{"compound": "Co₂Si (dicobalt silicide)", "space_group": "Pnma", "system": "cobalt atoms randomly occupying silicon lattice sites, 3.1 per 100 lattice sites, i.e. 9% of the Si sublattice, ferromagnetic initialization", "method": "LDA on PBEsol geometries", "remark": "any ferromagnetism of this host is weak, and may not be real", "average local moment magnitude [μ_B]": 0.29, "max. abs. site magnetic moment [μ_B]": 1.62}
{"compound": "OsAl", "space_group": "Pm-3m", "system": "antisite disorder, long-range order parameter 0.75, where 1 is ordered and 0 random, begun with parallel moments", "method": "r2SCAN on PBEsol geometries", "remark": "some moments ended antiparallel, which may not be the lowest order; this functional tends to overestimate metals' moments; relaxed without spin", "average local moment magnitude [μ_B]": 0.04, "max. abs. site magnetic moment [μ_B]": 1.37}
{"compound": "CoAl (cobalt aluminide)", "space_group": "Pm-3m", "system": "randomly distributed Al vacancies, 6.1 per 100 lattice sites, i.e. 12% of the Al sublattice, ferromagnetic initialization", "method": "r2SCAN on PBEsol geometries", "remark": "some moments ended antiparallel, which may not be the lowest order; not fully relaxed; this functional tends to overestimate metals' moments", "average local moment magnitude [μ_B]": 0.12, "max. abs. site magnetic moment [μ_B]": 1.76}